DFT results

CaRuNiO6 (P312)
functional: DFT (PBEsol)
density of states within about 0.2 eV of the Fermi level: 0.498 states/eV per atom
spin polarisation near the Fermi level: 84.84 %
shear modulus (Hill average): 41.32 GPa
Young's modulus (Hill average): 110.3 GPa
elastic constant C11: 223.2 GPa
elastic constant C12: 118.2 GPa

cubic SnMgF$_6$ (Fm$\bar{3}$m)
functional: DFT (r2SCAN)
remark: doubtful
hole mass (harmonic mean over directions): 2.802 m_e

rhombohedral RhBaAs$_2$ (R$\bar{3}$m)
functional: DFT (r2SCAN)
theoretical band gap: 0.0 eV

orthorhombic Sn$_3$Se$_4$ (Pbam)
functional: DFT (PBEsol)
formation energy: -0.4 eV per atom

monoclinic VAuO$_3$ (Cm)
functional: DFT (PBEsol)
elastic Debye temperature: 245.5 K

Sr3AsIBr2 (P4/mmm)
functional: LAK
volume: 37 Å³ per atom

monoclinic P$_2$Te (P2$_1$/m)
functional: r2SCAN+D3(BJ)
volume: 24 Å³ per atom

hexagonal PdMg$_5$ (P$\bar{6}$2m)
functional: PET-MAD-S 1.6 (machine-learned potential)
remark: without LO-TO splitting
highest zone-center phonon frequency: 302 cm⁻¹